DFT results

| crystal | system | theory | remark | result |
|---|---|---|---|---|
| Mo(C6H6)2* on Si-terminated Mo5Si3(110) | - | detailed balance with unit sticking on optB88-vdW//rev-vdW-DF2 | the same calculation in rev-vdW-DF2 missed its lab check on binding energies | log₁₀ of the desorption rate coefficient in s⁻¹ at 200 °C 4.4; log₁₀ of the desorption rate coefficient in s⁻¹ at 300 °C 6.4; log₁₀ of the desorption rate coefficient in s⁻¹ at 400 °C 7.8 |
| surface fragment Al(Me-amd)I2 on the Al/Ni-terminated (110) face of NiAl | Me-amd: N,N'-dimethylacetamidinate | detailed balance with unit sticking on r2SCAN+rVV10//rev-vdW-DF2 | the same calculation in rev-vdW-DF2 missed its lab check on binding energies; some starts fell apart, so it may be short-lived | log₁₀ of the desorption rate coefficient in s⁻¹ at 200 °C 0.9 |
| AlH2(CH3) on Al/Cu-terminated η2-CuAl(001) (axis setting b < c < a) | - | detailed balance with unit sticking on RPBE//rev-vdW-DF2 | the same calculation in rev-vdW-DF2 missed its lab check on binding energies | log₁₀ of the desorption rate coefficient in s⁻¹ at 200 °C 0.0; log₁₀ of the desorption rate coefficient in s⁻¹ at 300 °C 3.0; log₁₀ of the desorption rate coefficient in s⁻¹ at 400 °C 5.1 |
| CO adsorbed on Si/Ti-terminated Ti5Si3(0001) | - | detailed balance with unit sticking on rev-vdW-DF2 | this method missed its lab check on binding energies; the program warned about an electronic state | log₁₀ of the desorption rate coefficient in s⁻¹ at 200 °C -10.8; log₁₀ of the desorption rate coefficient in s⁻¹ at 300 °C -6.0; log₁₀ of the desorption rate coefficient in s⁻¹ at 400 °C -2.7 |
| Al(acac)Cl2 adsorbed on Al/Cu-terminated θ-CuAl2(101) | acac: acetylacetonate | detailed balance with unit sticking on optB88-vdW//rev-vdW-DF2 | the same calculation in rev-vdW-DF2 missed its lab check on binding energies; some starts fell apart, so it may be short-lived | log₁₀ of the desorption rate coefficient in s⁻¹ at 200 °C 6.4; log₁₀ of the desorption rate coefficient in s⁻¹ at 300 °C 8.7; log₁₀ of the desorption rate coefficient in s⁻¹ at 400 °C 10.2 |
| Al(CH3CH(CH2)CH3)F2 adsorbed on Al-terminated D0₂₃-ZrAl3(110) | - | detailed balance with unit sticking on optB88-vdW//rev-vdW-DF2 | the same calculation in rev-vdW-DF2 missed its lab check on binding energies | log₁₀ of the desorption rate coefficient in s⁻¹ at 200 °C -4.8; log₁₀ of the desorption rate coefficient in s⁻¹ at 300 °C -0.9; log₁₀ of the desorption rate coefficient in s⁻¹ at 400 °C 1.9 |
| cyclo[CH(CH2CH3)CH2CH2CH2CH2] adsorbed on Al/Ru-terminated RuAl(110) | - | detailed balance with unit sticking on r2SCAN+rVV10//rev-vdW-DF2 | the same calculation in rev-vdW-DF2 missed its lab check on binding energies; the slab's lower magnetic state isn't used | log₁₀ of the desorption rate coefficient in s⁻¹ at 200 °C 5.3; log₁₀ of the desorption rate coefficient in s⁻¹ at 300 °C 7.4; log₁₀ of the desorption rate coefficient in s⁻¹ at 400 °C 8.9 |
| AlI3 adsorbed on Al-terminated Ni2Al3(10-11) | - | detailed balance with unit sticking on RPBE//rev-vdW-DF2 | the same calculation in rev-vdW-DF2 missed its lab check on binding energies; some starts fell apart, so it may be short-lived | log₁₀ of the desorption rate coefficient in s⁻¹ at 200 °C -3.0; log₁₀ of the desorption rate coefficient in s⁻¹ at 300 °C 0.5; log₁₀ of the desorption rate coefficient in s⁻¹ at 400 °C 2.9 |
| Co(Me-amd)2 adsorbed on Co(0001) | Me-amd: N,N'-dimethylacetamidinate | detailed balance with unit sticking on rev-vdW-DF2 | this method missed its lab check on binding energies | log₁₀ of the desorption rate coefficient in s⁻¹ at 400 °C -0.8 |
| adsorbed cyclo[CH2CH2CH2CH2CH2CH2] on Si-terminated TiSi2(021) in the C49 structure (lattice setting a < c < b) | - | detailed balance with unit sticking on r2SCAN+rVV10//rev-vdW-DF2 | the same calculation in rev-vdW-DF2 missed its lab check on binding energies | log₁₀ of the desorption rate coefficient in s⁻¹ at 200 °C 11.5; log₁₀ of the desorption rate coefficient in s⁻¹ at 300 °C 12.1; log₁₀ of the desorption rate coefficient in s⁻¹ at 400 °C 12.4 |
| CH3CH2CHCH2 adsorbed on Ir(100) | - | detailed balance with unit sticking on RPBE//rev-vdW-DF2 | the same calculation in rev-vdW-DF2 missed its lab check on binding energies | log₁₀ of the desorption rate coefficient in s⁻¹ at 200 °C 11.6; log₁₀ of the desorption rate coefficient in s⁻¹ at 300 °C 12.7; log₁₀ of the desorption rate coefficient in s⁻¹ at 400 °C 13.4 |
| CH2CHCCH/Rh(100) | - | detailed balance with unit sticking on r2SCAN+rVV10//rev-vdW-DF2 | the same calculation in rev-vdW-DF2 missed its lab check on binding energies | log₁₀ of the desorption rate coefficient in s⁻¹ at 200 °C -30.1; log₁₀ of the desorption rate coefficient in s⁻¹ at 300 °C -21.5; log₁₀ of the desorption rate coefficient in s⁻¹ at 400 °C -15.5 |
| CH3I on the Ni/Si-terminated NiSi(010) surface (b < a < c setting) | - | detailed balance with unit sticking on rev-vdW-DF2 | this method missed its lab check on binding energies | log₁₀ of the desorption rate coefficient in s⁻¹ at 200 °C 8.6; log₁₀ of the desorption rate coefficient in s⁻¹ at 300 °C 9.6; log₁₀ of the desorption rate coefficient in s⁻¹ at 400 °C 10.3 |